First-principles data

According to DFT-LDA, CdAs₂ (I4₁22, No. 98) (under uniaxial strain of -1.6% in the [110] direction) (remark: doubtful: the gap is so narrow that the bands may be crossed or inverted) has a calculated electronic band gap of 0.05 eV. In the lab, unstrained CdAs2 (I4122) shows a band gap of 1.0 eV (approximate value, crystalline). According to HSE, SiS2 (Pna21) has a softest optical mode frequency at q = 0 (negative if unstable) of 91.25 cm-1. At the HSE level, D022 ZrAl3 (I4/mmm) (remark: without LO-TO splitting) shows a highest-frequency Γ mode without LO–TO splitting of 345 cm-1. At the EAM (force field) level, Pd₅Ag₃ (Cmmm, No. 65) shows a softest optical mode frequency at q = 0 (negative if unstable) of 79.28 cm-1.